Computed values

A neutral Mo vacancy defect in Mo2NbW3 (P4/mmm) (pure-element reservoirs, 24-atom supercell) was studied in r2SCAN+D3(BJ)+SOC (remark: doubtful: it includes the strain energy of another functional's geometry), where its formation enthalpy equals 4.03 eV. Ca3AuIn3Ge2 (P-62m) was studied in MS2, where its electronic DOS in a window of about ±0.4 eV centered on the Fermi energy equals 0.232 states/eV per atom. Within rVV10, Cl substituting for Se (site 1 of 6) in TaMo3Se6Te2 (P3m1) (1 in 18) is found to have a highest spin magnetic moment among all atomic sites of 0.000 μ_B. Within PBEsol, a BiISr2(11-20) slab (R-3m) (9.7 Å thick layer) is found to have an ionization potential of 3.68 eV. Within PBEsol, the (010) surface of In2MnNiO6 (P21/c) (10.6 Å film) is found to have a net magnetic moment μ of 0.50 μB per atom. The (11-20) surface of ZrAuCu (P-6m2) (13.4 Å film) was studied in r2SCAN, where its electron work function equals 4.30 eV. an ordered PbS0.5Se0.5(101) slab (P4/nmm) (12.3 Å thick layer) was studied in r2SCAN, where its specific surface energy equals 0.35 J m-2. TiFeH (Pmma) was studied in WC, where its electronic DOS in a window of about ±0.4 eV centered on the Fermi energy equals 0.626 states/eV per atom. Within HSE06, the (001) surface of Ca3VN3 (Cmcm) (12.5 Å film) is found to have an ionization potential of 3.25 eV. Within vdW-DF3-opt2, Ca3Ge2In4 (P31m) is found to have an electronic DOS in a window of about ±0.4 eV centered on the Fermi energy of 0.379 states/eV per atom. Within PBEsol, a W-on-Ta substitution in Ba3O8Ta2 (R-3m) (1 in every 4 substituted) is found to have an energy of substitution of 3.62 eV. A neutral Zr vacancy defect (8-fold site) in In3Zr5 (P63/mcm) (zirconium-rich, 32 atoms/cell) was studied in r2SCAN+SOC, where its formation enthalpy equals 2.47 eV.